| formula | symmetry | system | functional | result |
|---|---|---|---|---|
| orthorhombic Y2ScInN4 | Cmme | - | DFT (PBE) | electron band mass 0.31 m0 |
| rhombohedral Co2Pd2Mn | R3m | (0001)-plane biaxial strain: +2.4% | DFT (PBEsol) | V/N 13.2 Å^3/atom |